Calculated properties

O-site F in amorphous Ga-Zn mixed oxide ([Ga]:[Zn] = 1:1) (averaged over sites, E_F = CBM, ½F2 and ½O2 references) was studied in HSE06 (relaxed in HSE06) (remark: a learned potential made the glass; not checked against measurements; some of its traps are shallow in r2SCAN, and may ionise in a larger cell), where its formation energy at charge -1 equals 0.35 eV.
gaseous NCl2Br (name: bromodichloroamine) was studied in binary-encounter-Bethe (BEB) theory on G0W0 levels//ωB97X-D3(BJ) (remark: this method missed its lab check), where its peak electron-impact total ionization cross section (TICS) equals 12.7 Å².